When Si2GeC (space group P-4m2, #115) is calculated with AM05, the density of states within about 0.4 eV of the Fermi energy is 0.212 states/eV per atom. We ran r2SCAN+D3(BJ) on MgCdSc8Zr2 (space group I4/mmm, #139) (+0.8% (110) biaxial strain) and found that its density of states within about 0.4 eV of the Fermi energy is 1.313 states/eV per atom, its E_strained − E_unstrained is 1.325 meV/atom and its average in-plane stress (tensile positive) is 1.052 GPa. We ran DFT (PBEsol) on SrNi2Zn2 (space group Fmmm, #69) and found that its density of states within about 0.4 eV of the Fermi energy is 0.511 states/eV per atom and its maximum phonon frequency at Γ (simulation cell) is 235.4 1/cm. We ran TASK on Ti2AlC (space group R3m, #160) and found that its density of states within about 0.4 eV of the Fermi energy is 0.364 states/eV per atom. We ran DFT-LDA on CoSn2 (space group I4/mcm) and found that its density of states within about 0.4 eV of the Fermi energy is 0.533 states/eV per atom. When Co2PdNi3As3 (space group Amm2, #38) is calculated with HSE06 hybrid DFT, the density of states within about 0.4 eV of the Fermi energy is 0.211 states/eV per atom and the mixing enthalpy with respect to P-62m CoNiAs and P-62m PdNiAs is -12.33 meV/atom. When NbMo3S2Se6 (space group P3m1, #156) is calculated with DFT-LDA, the density of states within about 0.4 eV of the Fermi energy is 0.221 states/eV per atom. When TiAuInGa (space group Pmmm, #47) is calculated with r2SCAN meta-GGA, the density of states within about 0.4 eV of the Fermi energy is 0.489 states/eV per atom, the maximum phonon frequency at Γ (simulation cell) is 239.3 1/cm and the mixing enthalpy with respect to P4/mmm TiAuIn2 and P4/mmm TiAuGa2 is 27.25 meV/atom. When ordered V3Sn0.5Ge0.5 (space group Pm-3, #200) is calculated with r2SCAN meta-GGA, the density of states within about 0.4 eV of the Fermi energy is 1.249 states/eV per atom, the maximum phonon frequency at Γ (simulation cell) is 277.9 1/cm and the mixing enthalpy with respect to Pm-3n V3Sn and Pm-3n V3Ge is 20.76 meV/atom. We ran rVV10 on Hg4SiGe3Te4 (space group P3m1, #156) and found that its density of states within about 0.4 eV of the Fermi energy is 0.169 states/eV per atom, its isotropic shear modulus μ (Hill approximation) is 10.25 GPa, its polycrystalline Young's modulus (Hill) is 26.68 GPa, its C11 is 45.14 GPa, its C12 is 9.91 GPa and its C13 is 18.10 GPa. We ran DFT-LDA on Zr4Te4SSe3 (space group Cm, #8) and found that its density of states within about 0.4 eV of the Fermi energy is 0.260 states/eV per atom. We ran r2SCAN meta-GGA on Sc3In3Sn2GeAl3 (space group P-1, #2) and found that its density of states within about 0.4 eV of the Fermi energy is 0.403 states/eV per atom, its maximum phonon frequency at Γ (simulation cell) is 249.7 1/cm and its mixing enthalpy with respect to Pmmm ScInSnAl and Pmmm ScInGeAl is 5.084 meV/atom.